First-principles data

Compound  Symmetry  Case  Method  Remark  Surface energy [J/m2]
tetragonal spinel LiNbO4Zn(100) surface  -  -  r²SCAN  may be polar  1.3
S4SiZn2(001) surface  I-4, #82  -  r2SCAN+rVV10  -  0.8
titanium aluminum carbide TiAl4C4  P-3m1, #164  (0001) surface  r²SCAN  -  1.2
zirconium titanium tin oxide ZrTi12Sn3O32  C2, #5  (10-1) surface  r²SCAN  -  1.6
tantalum germanide TaGe  P213, #198  (110) surface  r²SCAN  -  1.8
Ti-Ga compound Ti2Ga3  P4/m, #83  (310) surface  r²SCAN  -  1.6
Zr6PtSb2  P-62m  (11-20) surface  r²SCAN  -  1.6
Ba-Cd compound BaCd11  I41/amd, #141  (211) surface  r²SCAN  -  0.7